Crystal; Space group; Method; Position of the strongest infrared absorption band [cm^-1]; IR intensity of the most intense mode [km/mol]; IR intensity summed over all modes [km/mol]; Maximum polar LO phonon wavenumber [cm^-1]
RbFeCr2O8; Pnma; r2SCAN+U and HSE06; 849; 3027; 11167; 1064
Al(SO4)(OH); C2/c; r2SCAN; 1076; 1141; 5877; 3755
FeC6O2N6H8; C2/m; r2SCAN+rVV10 and HSE06; 3278; 4896; 12135; 3343
MgNi4O8; R-3m; r2SCAN+U and HSE06; 549; 2793; 7260; 683
BaB4S7; Pmn21; r2SCAN; 643; 1047; 5114; 784
Sr4Ni3O9; P321; r2SCAN+U and HSE06; 620; 1626; 8800; 683
NaPrO2; I41/amd; r2SCAN; 343; 1016; 2972; 568
ZnBeS2; P-4m2; r2SCAN; 474; 1080; 1826; 613
thortveitite-type In2Ge2O7; C2/m; r2SCAN; 720; 1633; 7440; 1062
TlFeBr4; Pnna; r2SCAN+U+rVV10 and HSE06; 277; 180; 616; 310
zinc orthotitanate; Fd-3m; r2SCAN; 610; 3989; 6116; 783
yttrium oxyfluoride; Pbca; r2SCAN; 258; 323; 1772; 595